PBEsol on r2SCAN geometries gives Fe on Ta's site at the coherent twin boundary on (112) in Ta (space group Im-3m) (after sliding sideways from the ideal structure) (remark: not checked against measurements; this method finds another magnetic state) a segregation energy (on the site nearest the fault plane, negative if bound) of 0.148 eV and a segregation energy (on the lowest site near the fault, negative if bound) of 0.019 eV.
BEEF-vdW on rescaled rev-vdW-DF2 geometries gives the NiSi2(111) slab with one Al atom substituted at the Ni site 0.7 Å below its Si-terminated surface (remark: the same calculation in rev-vdW-DF2 missed its lab check on pure metals; reference state: metastable, as a structure with a displaced host atom lies lower) a segregation energy (from the like site 3.8 Å deep, negative if this site is favored) of -0.84 eV.
r²SCAN gives zinc on a hafnium site at an I2-type (0001) stacking fault in Hf (space group P6_3/mmc, hexagonal) (remark: not checked against measurements) a segregation energy (on the site nearest the fault plane, negative if bound) of -0.188 eV.
RPBE on rescaled rev-vdW-DF2 geometries gives Mo in place of one Ni atom 0.7 Å below the Ni-terminated δ-Ni2Si(100) surface (axes b < a < c) (remark: the same calculation in rev-vdW-DF2 missed its lab check on pure metals) a segregation energy (from the like site 3.8 Å deep, negative if this site is favored) of 0.55 eV.